Computed values

[DD-RSH-CAM with spin-orbit coupling] NaIn(TeO3)2 (space group Pbca, no. 61), on the r2SCAN structure: calculated band gap = 5.48 eV
[DFT (r2SCAN)] AuTeI (space group P21/c, no. 14): formation energy = -0.17 eV/atom